Within PBEsol, ScGdTe2 [R-3m, #166] (-1.6% uniaxial strain along [1-100]) is found to have a lattice constant c of 20.87 Å, a density of 7.133 g/cm³, a mean distance to the nearest neighbour of 2.946 Å, a shortest distance from Gd to its first shell of neighbours of 3.059 Å, a longest distance from Gd to its first shell of neighbours of 3.063 Å and a mean transverse strain of 0.624 %.